First-principles data

compound  space group  system  theory  remark  result
SrAuP  No. 187  -  HSE06  -  elastic Debye temperature θ_D 261.7 K
FeCuC₅N₆O  No. 107  (001) in-plane biaxial strain of +2.4%  PBEsol  -  calculated bandgap energy 0.81 eV
VMnIrNi  No. 47  uniaxial strain ε = +1% along [100]  r2SCAN  doubtful  minimum optical phonon frequency ω_min at the Γ point (imaginary modes negative) 152.2 cm^-1
Ca₄Mg₂SbAsBi₂  No. 8  -  PBEsol  doubtful: the gap is so narrow that the bands may be inverted  hole effective mass (harmonic mean over directions) 0.182 m_0
ScPt2Cu  I4/mmm  -  PET-MAD-S 1.6 (machine-learned potential)  -  shear modulus (VRH average) 62.20 GPa; Young's modulus (Voigt–Reuss–Hill average) 163.9 GPa; elastic stiffness coefficient c11 201.6 GPa; elastic stiffness coefficient c12 115.7 GPa; elastic stiffness coefficient c13 128.0 GPa; elastic stiffness coefficient c33 201.8 GPa
HfTaAl2  P4/mmm  -  PET-OMat-S (machine-learned potential)  -  average volume per atom 17.7 Å³ per atom
Ti₂ZnN  No. 166  -  vdW-DF-C09  -  formation enthalpy -1.34 eV atom⁻¹
Zr₂TiPtSi₄  No. 6  -  PET-OMat-S (machine-learned potential)  -  shear modulus (VRH average) 52.32 GPa; Young's modulus (Voigt–Reuss–Hill average) 139.7 GPa; Poisson's ratio ν_H in the Hill approximation 0.335; longitudinal sound velocity v_l (polycrystalline) 5.547 km s⁻¹; polycrystalline shear wave velocity 2.763 km s⁻¹; elastic Debye temperature θ_D 364.2 K